First-principles data

HSE06+D3 gives AsCl2Br [P1] (at a pressure of 6 GPa) a maximum distance from As to its first-shell neighbors of 2.349 Å and a relative volume change of -34.57 %.
rVV10 gives AsF4 [P1] a maximum distance from As to its first-shell neighbors of 1.944 Å.
r2SCAN predicts that Al5PAsSb3 [Imm2] (at a pressure of 2 GPa) has a maximum distance from As to its first-shell neighbors of 2.478 Å and a relative volume change of -2.865 %.
r2SCAN gives In4NAs3 [Amm2] a maximum distance from As to its first-shell neighbors of 2.691 Å.
r2SCAN+D3(BJ) gives GeAsSe [Pnna] (uniaxial [010] strain of +0.75%) a maximum distance from As to its first-shell neighbors of 2.471 Å and a mean ε_trans of -0.217 %.
r2SCAN+D3(BJ) gives CoAsO4 [C2/m] ((100) in-plane biaxial strain of +2.4%) a maximum distance from As to its first-shell neighbors of 1.914 Å and an out-of-plane strain normal to (100) of -1.534 %.
r2SCAN gives InAl3P3As [Amm2] a maximum distance from As to its first-shell neighbors of 2.552 Å.
r2SCAN gives ZnAs [Pbca] (-2.4% uniaxial strain along [010]) a maximum distance from As to its first-shell neighbors of 2.671 Å and a mean ε_trans of 0.637 %.